Simulation summary

the Langmuir–Hinshelwood step Ta(CH3CH(CH2)CH3)F4(ad) + H(ad) → TaF4(ad) + CH3CH(CH3)CH3(ad) on Al3Ta(110) with Al termination was studied in optB88-vdW//rev-vdW-DF2 (remark: the same calculation in rev-vdW-DF2 missed its lab check; a lower minimum lies just before the saddle), where its activation energy relative to the separately adsorbed reactants equals 0.37 eV.
Nitrogen in an interstitial position (N_{i}) in OZn (charge +1, spin 1, about Cs symmetry, nucleus: O with 4 Zn at 1.92 to 1.98 Å, 2.95 Å from the atom with the most spin, mean of 2 alike) was studied in r2SCAN on HSE06 geometries, where its ¹⁷O quadrupole coupling constant equals -0.92 MHz and its spin-up minus spin-down electron count in the atom's Voronoi cell equals 0.028 electrons.